Formula; Case; Functional; Remark; C_Q(¹¹B) [MHz]; ∫(ρ↑ − ρ↓) dV over the atom's Voronoi cell [electrons]
zinc-blende boron nitride; O at the N position, charge 0, spin 1/2, about Td symmetry, nucleus: B with 4 N at 1.56 to 1.58 Å, 2.49 Å from the atom with the most spin, mean of 12 alike; r²SCAN on HSE06 geometries; "this charge is never the stable one; may not be the lowest state of this charge; not fully relaxed; the cell is far too small for this state"; 0.28; 0.008